Simulation summary

* the gas-phase reaction Ni(PF3)3 → Ni(PF3)2 + PF3: PBE0-D3(BJ) Ni-P distance to the leaving ligand in the reactant 2.073 Å, total Wiberg-Mayer bond order to the leaving ligand 0.59, relaxed force constant of the bond that breaks 193 N/m, Bader charge on the leaving ligand in the reactant -0.01 e, electronic dissociation energy to unrelaxed fragments 173 kJ/mol